Q: What does r2SCAN give for the Mössbauer signal from 99Ru nuclei in Pt$_{2}$Rh$_{3}$Ru$_{4}$ [C2/m]?
A: The average isomer shift relative to Ru metal is -0.10 mm/s.

Task: estimate the r2SCAN result for the 99Ru Mössbauer spectrum of FeRu3O6 [Cmmm].
Answer: average isomer shift relative to Ru metal -0.35 mm/s

Q: What does r2SCAN give for the Mössbauer signal from 99Ru nuclei in C14 Ru$_{2}$Yb?
A: The average isomer shift relative to Ru metal is 0.17 mm/s.

Task: estimate the r2SCAN result for the Mössbauer signal from 99Ru nuclei in Ru$_{18}$Co$_{2}$Ti$_{9}$B$_{8}$ [P4/mbm].
Answer: average isomer shift relative to Ru metal -0.12 mm/s

Q: What does r2SCAN give for the Mössbauer signal from 99Ru nuclei in Ru$_{5}$Ta$_{2}$B$_{2}$As [P4/mbm]?
A: The average isomer shift relative to Ru metal is -0.27 mm/s.

Q: What does r2SCAN give for the Mössbauer signal from 99Ru nuclei in Ru$_{2}$LaSb$_{2}$ [P4/nmm]?
A: The average isomer shift relative to Ru metal is -0.51 mm/s.

Q: What does r2SCAN give for the 99Ru Mössbauer spectrum of PaRu3Ga2 [P-3m1]?
A: The average isomer shift relative to Ru metal is -0.54 mm/s.

Task: estimate the r2SCAN result for the Mössbauer signal from 99Ru nuclei in Al$_{4}$Ru$_{3}$Fe [I4/mmm].
Answer: average isomer shift relative to Ru metal -0.39 mm/s

Task: estimate the r2SCAN result for the Mössbauer signal from 99Ru nuclei in ZnRu$_{3}$Nb$_{2}$ [Cmmm].
Answer: average isomer shift relative to Ru metal -0.16 mm/s

Task: estimate the r2SCAN result for the Mössbauer signal from 99Ru nuclei in RuVP [P2$_{1}$/m].
Answer: average isomer shift relative to Ru metal -0.27 mm/s

Task: estimate the r2SCAN result for the Mössbauer signal from 99Ru nuclei in ZnRu$_{2}$Sc$_{3}$ [P$\bar{3}$m1].
Answer: average isomer shift relative to Ru metal 0.00 mm/s

Q: What does r2SCAN give for the 99Ru Mössbauer spectrum of Nb3Ru4Sn [Pmma]?
A: The average isomer shift relative to Ru metal is -0.20 mm/s.